First-principles data

O4RhV in P2/c by r2SCAN -> ρ 6.11 g/cm³, decomposition energy ΔEd (compound minus competing phases) 33 meV atom⁻¹, cohesive energy (E_coh) 5.40 eV atom⁻¹
MnP2Si in I-42d by a study of an altermagnet's splitting in HSE06 (with r²SCAN+rVV10's k-mesh correction) (remark: from a coarse k-mesh) -> HSE06-calculated average altermagnetic (AM) splitting of opposite-spin bands 0.049 eV
Cu2SiTe3 in Cc by r2SCAN -> ρ 5.73 g/cm³, decomposition energy ΔEd (compound minus competing phases) 21 meV atom⁻¹, cohesive energy (E_coh) 3.32 eV atom⁻¹; vs measured: Cu2SiTe3 (cubic or tetragonal): density 5.47 g/cm³ (300 K)
CuMnP2S6 in C2 by r²SCAN+rVV10 -> ρ 3.14 g/cm³, decomposition energy ΔEd (compound minus competing phases) 26 meV atom⁻¹, cohesive energy (E_coh) 3.78 eV atom⁻¹
FKO5P2 in P1 by r2SCAN -> mean atomic volume 18 Å3/atom
LiBa3N in P63/mmc by r²SCAN+rVV10 -> ρ 3.59 g/cm³, cohesive energy (E_coh) 3.02 eV atom⁻¹, DOS at the Fermi level 0.60 per eV per atom
BHg2Rh6 in P-3m1 by r2SCAN -> shear modulus 64 GPa, E-modulus 174 GPa
Gd3N3Pd2 in I4/mmm by PBE -> magnetic moment per atom 2.6 μ_B/atom